Mg2 Pd1 Zn1 [P4/mmm] was studied in DFT (PBE) (remark: doubtful), where its mean magnitude of the group velocity on the Fermi surface equals 9.415 10⁵ m/s.